Simulation summary

Crystal  System  Functional  Remark  E_B(Zn 2p3/2) (adsorbate-free surface E_vac = 0, calibrated to one experimental line) [eV]
fluorinated wurtzite ZnO(10-10), with 11.9 F per nm²  surface Zn atom (bonded to O and 2 F, and to Cl of the adsorbate; 0.2 Å below the adsorbate-free surface's top heavy atom) beside intact adsorbed SiMe3Cl, coverage 0.75 per nm²  HSE06 ΔSCF on r2SCAN+rVV10 geometries  its lab check passed, but had no case like this; the surface is metastable, as it has a lower form; its calibration, in a metal, may not carry over; at best metastable, as a reacted form is lower; a bond of the surface opens  1028.94